Calculated properties

PBEsol run on NbO2 (P21/c), (001) surface, 5.1 Å film finished: EA = 4.18 eV
r2SCAN+D3(BJ) run on ThOI2 (R3m, #160), freestanding sheet, number of layers: 4 finished: EA = 4.14 eV
HISS run on famatinite-type In0.25Ga0.75N, (100) facet, 6.9 Å thin film finished: EA = 4.65 eV
HSE06 run on GaAl3N3As (P3m1, #156), (11-20) facet, 6.5 Å thin film finished: EA = 3.40 eV
HISS run on Cs2NiCl5 (I4mm, #107), (100) facet, 18.0 Å thin film finished: EA = 5.89 eV
HSE06 run on AgGaS2 (Pna21, #33), (010) facet, 4.0 Å thin film finished: EA = 3.34 eV
PBEsol run on GaAs (P42/mnm, #136), (100) facet, 13.8 Å thin film finished: EA = 4.17 eV [experimental value: GaAs (F-43m): electron affinity 4 eV (single crystal, (100) face, photoemission yield spectroscopy)]
HSE12 run on KNa2VO4, (100) film, about 14 Å thick (on the ordered crystal's own axes), with Se for the outermost O finished: EA = 3.92 eV
LDA run on NH4At (P-43m, #215), (110) facet, 15.4 Å thin film finished: EA = 0.32 eV
r2SCAN run on NaCuC2 (P4/mmm, #123), (110) facet, 13.1 Å thin film finished: EA = 3.96 eV
HSE06 run on Sr2OsH6 (Fm-3m, #225), (110) facet, 8.0 Å thin film finished: EA = 1.95 eV
PBEsol run on SrTeO4 (C2/c), (001) surface, 8.2 Å film finished: EA = 4.44 eV